{"formula": "CdHgSTe", "sg": "Pm, no. 6", "xc": "HSE06", "direction-averaged hole mass mh (harmonic mean) [m0]": 0.158}
{"formula": "BaPb3Se4", "sg": "Cmmm, no. 65", "xc": "PBEsol", "remark": "doubtful", "direction-averaged hole mass mh (harmonic mean) [m0]": 0.136}